formula	case	theory	shortest bond from adsorbate Ge to surface Co [Å]
GeH$_4$ on clean Co(0001)	coverage 1.19 per nm², reacted: split into GeH (on Co) and 3 × H (on Co), 3 Ge-H bonds opened	rev-vdW-DF2	2.30